Calculated properties

[HSE06] tetragonal Ti2WIn (P4/mmm), +1% uniaxial strain along [110]: density of states within about 0.2 eV of the Fermi level = 0.425 states/eV per atom, mean Fermi velocity = 4.615 10⁵ m/s, energy relative to the unstrained cell = 1.212 meV/atom, uniaxial stress, positive in tension = 2.171 GPa
[WC] tetragonal TaPd2In (P4/mmm): density of states within about 0.2 eV of the Fermi level = 0.655 states/eV per atom, mean Fermi velocity = 4.915 10⁵ m/s
[LDA] tetragonal SrCuPdGa2 (I-4m2): density of states within about 0.2 eV of the Fermi level = 0.475 states/eV per atom
[r2SCAN] hexagonal ScZrAg4Ga2 (P-6m2), on the lattice of ScZrPd4Ga2: density of states within about 0.2 eV of the Fermi level = 0.425 states/eV per atom
[OFR2] rhombohedral Ba2AuCuAl6 (R-3m): density of states within about 0.2 eV of the Fermi level = 0.341 states/eV per atom
[HSE06] orthorhombic Y2NiAg (Amm2): density of states within about 0.2 eV of the Fermi level = 0.519 states/eV per atom, mean Fermi velocity = 5.006 10⁵ m/s
[r2SCAN] orthorhombic TiAg (Pmma), +2.4% biaxial strain in the (010) plane: density of states within about 0.2 eV of the Fermi level = 0.707 states/eV per atom, mean Fermi velocity = 3.963 10⁵ m/s, spin polarisation near the Fermi level = 4.39 %, largest spin moment on one atom = 1.188 μB, mean in-plane stress, positive in tension = 4.282 GPa
[HISS] cubic AgLaYAl (F-43m), on the lattice of MgLaYAl: density of states within about 0.2 eV of the Fermi level = 0.594 states/eV per atom, mean Fermi velocity = 3.310 10⁵ m/s
[OFR2] tetragonal Nb3IrPt2 (P4/mmm): density of states within about 0.2 eV of the Fermi level = 0.661 states/eV per atom
[r2SCAN] tetragonal ordered In0.5Ga0.5As0.5Sb0.5 (P4mm), -0.75% biaxial strain in the (001) plane: density of states within about 0.2 eV of the Fermi level = 0.340 states/eV per atom, mean Fermi velocity = 8.524 10⁵ m/s, Drude plasma energy (mean over directions) = 5.488 eV, Drude plasma energy (in the basal plane) = 6.555 eV, Drude plasma energy (along c) = 2.098 eV, resistivity times mean free path, ρλ (mean over directions) = 16.12 10⁻¹⁶ Ω m²
[N12-SX] cubic La2InSi (Fm-3m), on the lattice of La2InGa: density of states within about 0.2 eV of the Fermi level = 0.603 states/eV per atom, mean Fermi velocity = 5.444 10⁵ m/s
[vdW-DF3-opt2] monoclinic Sn2TiSe4Te2 (C2/m) (remark: doubtful: this method may have relaxed the cell to another structure than the given one): density of states within about 0.2 eV of the Fermi level = 0.387 states/eV per atom
[WC] cubic MnPdNi4 (F-43m): density of states within about 0.2 eV of the Fermi level = 1.233 states/eV per atom, largest spin moment on one atom = 3.673 μB
[MS-B86bl] NbTaAl6 (C2/m): density of states within about 0.2 eV of the Fermi level = 0.153 states/eV per atom
[r2SCAN] trigonal TiPtZn (P-3m1): density of states within about 0.2 eV of the Fermi level = 0.352 states/eV per atom, Drude plasma energy (mean over directions) = 3.004 eV, Drude plasma energy (in the basal plane) = 3.258 eV, Drude plasma energy (along c) = 2.418 eV, resistivity times mean free path, ρλ (mean over directions) = 24.01 10⁻¹⁶ Ω m², resistivity times mean free path, ρλ (in the basal plane) = 20.64 10⁻¹⁶ Ω m²
[r2SCAN] trigonal Pb4Si3C (P3m1): density of states within about 0.2 eV of the Fermi level = 0.220 states/eV per atom